Simulation summary

At the r2SCAN+rVV10 level, LaCrCl5F (I4mm) (remark: doubtful: the cell and its end members may not have kept one structure) shows a mixing energy relative to LaCrF6 and LaCrCl6 in the Fm-3m structure of 3.106 meV/atom.
According to r2SCAN+SOC, Ta5NbC6 (P-3m1) has a DOS within ~0.4 eV of E_F of 0.290 states/eV per atom.
According to HSE03, aluminum on the gallium site in chalcopyrite copper gallium diselenide (site fraction 1/8) has a calculated largest E_g near the Fermi energy of 1.256 eV and a calculated electronic gap between occupied and empty levels of 1.256 eV. Measurements on undoped CuGaSe2 (I-42d) find a band gap of 1.63 eV.
According to HISS, the (001) surface of Ag2TlAsS4 (I222) (thickness t = 12.1 Å) has an IP of 6.21 eV.
At the PBEsol level, the (10-10) surface of Ti2CSb (P63/mmc) (8.3 Å film) shows a work function of 3.43 eV.
At the r2SCAN level, boron on the sulfur site (next to 1 Ca and 3 Mo) in CaMo6S8 (R-3) (site fraction 1/16) shows a substitutional energy of 4.00 eV.
According to WC, the (100) surface of potassium aurate (Cmcm) (thickness t = 10.8 Å) has an EA of 2.93 eV.
At the PBEsol level, a neutral Au-on-Sb antisite (site 3 of 3) in La2Rh3AuSb4 (P-4m2) (30-atom cell) shows a DOS within ~0.4 eV of E_F of 0.536 states/eV per atom.